{"formula": "ThPtAl", "sg": "P-62m", "xc": "phonons alone in r²SCAN, at 300 K", "mean free path of electrons at 300 K in r2SCAN [nm]": 11.3}
{"formula": "RhBe", "sg": "Pm-3m", "xc": "phonons alone in r²SCAN, at 300 K", "mean free path of electrons at 300 K in r2SCAN [nm]": 9.8}
{"formula": "CeNiBe", "sg": "P-62m", "xc": "phonons alone in r²SCAN, at 300 K", "mean free path of electrons at 300 K in r2SCAN [nm]": 2.2}
{"formula": "BaPt2Al2", "sg": "I4/mmm", "xc": "phonons alone in r²SCAN, at 300 K", "mean free path of electrons at 300 K in r2SCAN [nm]": 9.9}
{"formula": "LiScB2C2", "sg": "P-6m2", "xc": "phonons alone in r²SCAN, at 300 K", "mean free path of electrons at 300 K in r2SCAN [nm]": 15.3}
{"formula": "Zr2Si3Te", "sg": "Cmcm", "xc": "phonons alone in r²SCAN, at 300 K", "mean free path of electrons at 300 K in r2SCAN [nm]": 11.8}
{"formula": "IrPtCuBe", "sg": "P4/nmm", "xc": "phonons alone in r²SCAN, at 300 K", "mean free path of electrons at 300 K in r2SCAN [nm]": 7.9}
{"formula": "CsRb2", "sg": "P6_3/mmc", "xc": "phonons alone in r²SCAN, at 300 K", "mean free path of electrons at 300 K in r2SCAN [nm]": 36.5}